* Na4Br2IClF4 (Amm2, no. 38): HSE06 computed direct band gap 3.119 eV, hole effective mass (harmonic mean over directions) 2.227 m0
* CdMgS2 (P-4m2, no. 115), under biaxial strain of -2.4% in the (001) plane: PBEsol+D3(BJ) computed energy band gap 2.21 eV